Formula & System & Functional & Remark & Minimum Ti-Ru distance [Å] & Minimum Ti-Al distance [Å] & Minimum Ti-Ti distance [Å] & Segregation-induced normal expansion of the grain boundary, relative to the undecorated boundary [Å] \\
\hline
Σ5 (210)[001] symmetric tilt GB in CsCl-type RuAl with Ti on Al sites & 2.51 solute atoms per nm² & r²SCAN & the solute's site lies off the boundary plane & 2.58 & 2.85 & 2.98 & 0.04 \\